DFT results

r2SCAN gives amorphous Fe44Co37Nb12Si7 (remark: a learned potential made the glass; some cells are partly ordered) a harmonic heat capacity (100 K) of 0.227 J/(g K), a harmonic heat capacity (150 K) of 0.307 J/(g K), a harmonic heat capacity (200 K) of 0.348 J/(g K), a harmonic heat capacity (250 K) of 0.371 J/(g K), a harmonic heat capacity (300 K) of 0.384 J/(g K) and a harmonic heat capacity (400 K) of 0.399 J/(g K).
r2SCAN+rVV10 predicts that melt-quenched amorphous Zr23Si8.7Hf1.7O66.7 (remark: a learned potential made the glass) has a harmonic heat capacity (100 K) of 0.183 J/(g K), a harmonic heat capacity (150 K) of 0.287 J/(g K), a harmonic heat capacity (200 K) of 0.370 J/(g K), a harmonic heat capacity (250 K) of 0.433 J/(g K), a harmonic heat capacity (300 K) of 0.480 J/(g K) and a harmonic heat capacity (400 K) of 0.544 J/(g K).